Calculated properties

Y4Pt3Sn (Pmm2)
functional: DFT-r2SCAN
width of hyperbolic range: 0.00 eV
mean interband ε2 from 800 to 2500 nm: 26

Hf3MnAl3Ge2 (P-62m)
functional: DFT-r2SCAN
mean Bader basin volume (Hf): 15.3 Å³
mean Bader basin volume (Mn): 25.6 Å³
mean Bader basin volume (Al): 9.0 Å³
mean Bader basin volume (Ge): 25.7 Å³

C3H5N5O2 (C2/c)
functional: DFT-r2SCAN
r2SCAN gap without the coupling: 3.53 eV

CsMgMn2Cl8 (P-3)
functional: r²SCAN+U+rVV10
formation energy: -1.68 eV per atom